{"formula": "Co₇Ga₃ (010)", "sg": "C2/m", "case": "film 4.0 angstroms in thickness", "xc": "PBEsol", "surface energy [J/m2]": 2.0}